Calculated properties

Crystal, Symmetry, System, Functional, Remark, Result
"Si dangling bond (backed by one Ge, one O and one Si) with As in place of the Si near the interface of HfO2/SiO2 on Si0.5Ge0.5(001) strained to Si", -, "Si0.5Ge0.5 side, 0.6 Å from interface 1, i.e. the upper (001) face of Si0.5Ge0.5 meeting SiO2", r²SCAN, one site in one model; not checked against measurements, passivation reaction energy (negative if exothermic) exchanging atoms with grey As and Si (Fermi level at mid-gap of Si0.5Ge0.5) 0.01 eV
monoclinic hafnium(IV) oxide, -, "tungsten–vacancy defect pair (W_Hf–V_O), O site with 3 Hf ligands, mean bond length 2.08 Å, net spin moment 2 μB when the charge is 0 and 3 μB when it is -1, metastable geometry at charge 0", DD-r2SCAN, "such barriers missed their lab check, and real ones can be far lower", classical electron capture barrier at charge 0 from the configuration coordinate diagram 0.16 eV; Marcus barrier for electron capture in charge state 0 0.14 eV
Al(CH3)2Cl* → Al(CH3)Cl* + CH3* on PF3-precovered (2.9 nm⁻²) Al/Ir-terminated IrAl(110), -, surface cell area 1.02 nm², optB88-vdW//rev-vdW-DF2, the same calculation in rev-vdW-DF2 missed its lab check on clean surfaces' barriers; a bond is so stretched that an adsorbate may be little more than its pieces; it may split as it lands; the saddle has no imaginary mode on a rigid slab, energy barrier for the surface reaction from the adsorbed initial state 0.26 eV
zinc-blende aluminum monophosphide, F-43m, rhodium substituting for aluminum, r²SCAN, -, "distance between Rh and its nearest neighbor P in the +2 charge state 2.30 angstrom; off-center distance of the Rh dopant, charge state +2 0.05 angstrom; distance between Rh and its nearest neighbor P in the +1 charge state 2.31 angstrom; off-center distance of the Rh dopant, charge state +1 0.05 angstrom"
amorphous SiO2 with 1.4 free OH per nm², -, "etch step (*O)3Si(OH) + HF(g) + NH3(g) → (*O)2SiF(OH) + *OH + NH3(g) (HF breaking the Si-O back bond, with NH3 as the proton's relay), at the Si that starts bonded to O at 1.62, O at 1.63, O at 1.65 and O at 1.66 Å, whose 1.66 Å bond breaks, 1.45 nm² cell", HSE06-D3(BJ)//r2SCAN+rVV10, "one patch of a glass that a learned potential made; one site of one small amorphous model; the saddle covers only a later part of the step; the saddle may be that of another motion; the surface is metastable, as it has a lower form", "calculated HOMO–LUMO gap of the thin slab at the transition state, including surface states 6.21 eV"
elementary step SiH(CH3)3* → Si(CH3)3* + H* on F-covered Ru(0001) with 11.8 preadsorbed F atoms per nm², -, surface cell area 1.02 nm², harmonic transition-state theory on RPBE//rev-vdW-DF2, "the barrier may be too high, as the path starts above the reactants' lowest state; any barrier to entering the layer is left out; may be too fast, as any rise to the separated fragments isn't counted", "log10 γ (reaction probability per gas-phase collision with the surface, no blocking by the layer, 300 °C) -21.7"
gaseous Co(vtms)(CO)2(NO), -, name: dicarbonyl(nitrosyl)(vinyltrimethylsilane)cobalt, ωB97X-D3(BJ), -, zero-point energy 4.908 eV
clean (1-102) facet of α-phase Al2O3, -, "ordered monolayer of the carboxylic acid C19H38O2 (R-COOH → RCOO* + H*, R = octadecyl, H* on a surface anion), 2.74 × 10¹⁴ molecules/cm², 2 per cell", rev-vdW-DF2, not checked against measurements, SAM formation energy per molecule vs the unfunctionalized surface and gas-phase precursor (negative if exothermic) -4.24 eV; area-normalised energy of reaction between the uncoated substrate and the vapour (negative when exothermic) -11.6 eV/nm²
reaction Ir(C2H4)2Cp(g) + 5/6 chd(g) → Ir(s) + 25/18 C6H6(g) + 17/6 C2H4(g), -, "chd: 1,3-cyclohexadiene", ωB97M(2) with measured sublimation enthalpies, the same calculation in ωB97M-V missed its lab check, ΔHr at 298 K 0.21 eV
rock-salt lead monoselenide, Fm-3m, chromium at an interstitial site, r2SCAN+rVV10, a lower state may be missing, "number of unpaired electrons (q = +2) 4; number of unpaired electrons (q = +1) 5; on-site magnetic moment of Cr in the +2 charge state, integrated over the PAW sphere 3.29 μ_B; on-site magnetic moment of Cr in the +1 charge state, integrated over the PAW sphere 3.56 μ_B"
boron nitride, F-43m, "struck N lattice atom, 56.3 eV transferred to an atom coordinated to 4 B, single event, 184 atoms per cell, 0 K, initial momentum along [0.32 -0.48 1], 26° off the direction to a bonded atom, N lying 4.4 Å downrange at a lateral offset of 0.6 Å", r²SCAN, not checked against measurements, "highest potential energy of any trajectory frame, referenced to the ideal crystal 46.61 eV"
reaction [Ge(OH)5]⁻ + C6H6O3 ⇌ [Ge(C6H5O3)(OH)4]⁻ + H2O in aqueous solution, -, "ligand, in any protonation state: maltolate", PBE0-D3(BJ)/SMD//B3LYP-D4 with 12 explicit outer waters, "not checked against measurements, and ωB97M-V/SMD's mean absolute error on binding constants is 2.5 log units", base-10 logarithm of the equilibrium constant at 25 °C 8.2
sinoite (disilicon dinitride oxide), -, "aluminum–nitrogen defect pair (Al_Si–N_O), charge 0, spin 1, about C1 symmetry, nucleus: Si with 4 N at 1.69 to 1.75 Å, 1.75 Å from the atom with the most spin", HSE, the isotropic part lacks core polarization, smallest-magnitude principal value of the ²⁹Si hyperfine tensor 23.9 MHz; middle principal silicon-29 HFC value by magnitude 25.4 MHz; ²⁹Si principal hyperfine coupling constant of largest magnitude 25.5 MHz
amorphous In-Ga-Zn oxide (In:Ga:Zn = 2:1:3), -, "In atom (bonded to 4 O at 2.04 to 2.17 Å), defect-free, quenched sample 3", HSE06 on r2SCAN geometries, "such values missed their lab check, which had only other elements; a learned potential made the glass", ¹¹⁵In nuclear quadrupole coupling constant (C_Q) 195 MHz
gas-phase protonolysis TS for Ti(CH3O)3F + CH3OH → Ti(CH3O)4 + HF, -, S = 0 pathway, ωB97X-D3(BJ), -, absolute value of the imaginary frequency 342 cm⁻¹; sum of Hirshfeld atomic charges Σq over the fragment from reactant 1 -0.05 e
"In-Lu co-doped h-BN-like AlN (8.33% In, 8.33% Lu of cation sites), constrained to be planar", -, "no applied stress, one SQS realization with cell contents Al40In4Lu4N48", r²SCAN, not checked against measurements, lattice constant a 3.377 angstrom; c-axis length 4.315 angstrom
ruthenium monosilicide, Pm-3m, niobium substituting for silicon, r²SCAN, not checked against measurements; may not be converged with the cell's size, "defect formation energy of dissolved Nb, chemical potentials fixed by bulk Nb and bulk Si 0.92 eV"
germanium, -, "substitutional cobalt dopant, at the measured lattice, charge -2, spin 3/2, about Td symmetry, nucleus: Co with 4 Ge at 2.35 to 2.36 Å, part of the defect and with the most spin", HSE, "transition-metal guests' couplings missed their lab check; the orbital term is left out, and may be large", isotropic hyperfine coupling constant of ⁵⁹Co -59.2 MHz; anisotropic ⁵⁹Co hyperfine parameter b (A∥ = a + 2b) 0.00 MHz
a Ga dangling bond (backed by two As and one O) near the interface of Al2O3 on cation-terminated In0.5Ga0.5As(001), -, "0.5 Å into the In0.5Ga0.5As from interface 1, the upper cation-terminated (001) face of In0.5Ga0.5As against Al2O3, total charge 0, reaction: Ga-H → H in one of that atom's back bonds", r2SCAN + harmonic transition-state theory, "one path at one site in one model; the bonds that change differ from those named; only H's modes are counted, with one too many at the saddle; no tunnelling; not checked against measurements", KIE (kH/kD) of the forward reaction at 125 °C 1.5; KIE (kH/kD) of the forward reaction at 400 °C 1.2
the reaction CH3OH* → CH3O* + H* on Mo(110) precovered with 2.3 (EtCp) per nm², -, 1.75 nm² cell, RPBE//rev-vdW-DF2, -, reverse activation barrier from the separately adsorbed products 1.50 eV; transition-state energy referenced to the vapour-phase reactant 0.91 eV
Hf at the fcc Rh Σ5 (210)[001] symmetric tilt GB, -, "Rh substitutional site, 2.8 Å off the boundary plane, 1 solute/0.81 nm²", r²SCAN, this method missed its lab check, segregation energy relative to a substitutional site in bulk Rh (negative = favorable segregation) -0.18 eV
aluminium nitride, -, "boron–nitrogen defect pair (B_Al–N_i), charge +2, Cs symmetry, local vibrational mode: the 5th highest of 5, in a phonon gap", r²SCAN, "its lab check passed, but had no case like this", harmonic vibrational frequency 592 cm⁻¹; ω_harm (defect B: ¹¹B → ¹⁰B) 596 cm⁻¹
O vacancy with added N near the amorphous HfO2/amorphous In2O3 interface, -, "5.4 Å deep in a-HfO2, measured from interface 1", HISS, one site in one model; the passivant doesn't stay bonded at the defect; the defect moves or rebonds away from this site; a nearby site is lower; a lower state of another sort isn't counted; includes a wider rearrangement of the stack; an unsure charge correction; the same calculation in HSE06 missed its lab check, (+5/+4) charge transition level above the a-In2O3 VBM 1.97 eV
O vacancy with added H and Cl near the interface of SiO2 on Si(001) (model 2), -, "z = 0.8 Å into Si, with z = 0 at interface 1", HSE, one site in one model, net magnetic moment (spin only) in charge state +2 0.00 μ_B
InN, P63mc, "wurtzite structure, in shear on (0001) along [1-100], other stresses relaxed", r²SCAN, -, Cauchy shear stress at 36.8% shear strain 10.4 GPa; Cauchy shear stress at 38.5% shear strain 9.84 GPa
amorphous InGaO_x (In/Ga = 3/1), -, "In atom (bonded to 6 O at 2.13 to 2.27 Å), non-defective cell, melt-quench realization 8", HSE06 on r2SCAN geometries, "such values missed their lab check, which had only other elements; a learned potential made the glass", ¹¹⁵In nuclear quadrupole coupling constant (C_Q) -155 MHz
"layered hexagonal ZnO doped with 8.33 cat% Be, held flat", -, "in-plane lattice fixed to that of wurtzite (0001) at -1% biaxial strain, one Zn44Be4O48 special quasirandom structure", GGA-PBEsol, not checked against measurements, ΔE relative to the wurtzite film 278.7 meV per formula unit
zirconium(IV) silicate, I41/amd, boron at an interstitial site, G₀W₀@r2SCAN + r2SCAN relaxation energies, a lower state may be missing; an unsure finite-size correction; the host's gap may be too narrow; not converged with the cell's size; not checked against measurements, transition level ε(3+/+) measured from the VBM 4.78 eV
the reaction TiCp2* → Ti(cyclo[CCHCHCHCH])(Cp)* + H* on Si/Ti-terminated C54-TiSi2(131) (axes a < b < c), -, -, RPBE//rev-vdW-DF2, "this method puts whole depositions too far uphill; an adsorbate's ring lies on the surface, and has nearly left its metal", reaction energy at infinite separation of the adsorbed species 0.04 eV
"second transition state in the aqueous cleavage of the Ga-O bond of Ga(OH)2(H2O)-OZn(OH)(H2O)2 (a cluster model of an oxide of In, Ga, Zn or Sn, such as IGZO or ITO) by HF", -, "3 further explicit waters, etchant at 1 mol/L, a path on which the metal first binds the new group; at this point: Ga-O breaks", ωB97M-V/SMD//B3LYP-D4, -, WBI of the Ga–O bond to the leaving group 0.10
amorphous GaZnO_x (Ga/Zn = 2/1), -, "O atom (bonded to 1 Ga and 2 Zn; 3.34 Å from the defect) at an O vacancy holding one H (charge -1; as H on metal; the missing O was bonded to 3 Ga; nearest metals Ga at 1.7 Å, Ga at 1.8 Å, Ga at 2.2 Å, Zn at 2.9 Å and Ga at 3.1 Å)", LAK on r2SCAN geometries, such values missed their lab check; a learned potential made the glass; metals trap two of the electrons, ¹⁷O quadrupole coupling constant (C_Q) 5.18 MHz
4H-carborundum, P63mc, "tungsten at an interstitial site, 4H polytype, charge state +4", r²SCAN, such values missed their lab check; the frozen core may make Si's shifts 10 to 20% too large, "Si 2p binding energy shift relative to defect-free bulk in the initial-state approximation (single atom 2.3 Å from the defect centre) 2.21 eV; initial-state Si 2p core-level binding-energy shift relative to the perfect crystal, averaged over 2 atoms 2.4 Å from the defect center 2.34 eV; initial-state Si 2p core-level binding-energy shift relative to the perfect crystal, averaged over 2 atoms 2.5 Å from the defect center 2.21 eV; Si 2p binding energy shift relative to defect-free bulk in the initial-state approximation (single atom 2.8 Å from the defect centre) 1.73 eV; Si 2p binding energy shift relative to defect-free bulk in the initial-state approximation (single atom 3.6 Å from the defect centre) 1.54 eV"